DFT results

compound	symmetry	system	theory	result
RbMnP	P4/nmm, no. 129	transition: Néel	r2SCAN linear response	Curie-Weiss temperature from linear response -2278 K; magnon bandwidth from linear-response theory 136 meV
Ga2CrMoO6	R3, no. 146	transition: Néel	r2SCAN linear response	Curie-Weiss temperature from linear response -970 K; magnon bandwidth from linear-response theory 164 meV; spin-wave velocity (linear response) 50.2 km/s
CoRh2Zn	Fm-3m	transition: Curie	PBE linear response	Curie-Weiss temperature from linear response 979 K; magnon bandwidth from linear-response theory 167 meV
NiTcO3	R-3, no. 148	transition: Néel	r2SCAN linear response	Curie-Weiss temperature from linear response -965 K
CsMnFeTe3	Imm2	-	r2SCAN linear response	Curie-Weiss temperature from linear response -1547 K
ZnCo4O5	I-4m2	transition: Néel	PBE+U linear response	Curie-Weiss temperature from linear response -397 K; magnon bandwidth from linear-response theory 42 meV; spin-wave velocity (linear response) 14.1 km/s
KNiCoF6	P4mm, no. 99	-	r2SCAN linear response	Curie-Weiss temperature from linear response -355 K
Mn3Se2S	Cmcm	transition: Néel	r2SCAN linear response	Curie-Weiss temperature from linear response -850 K; magnon bandwidth from linear-response theory 79 meV; spin-wave velocity (linear response) 35.3 km/s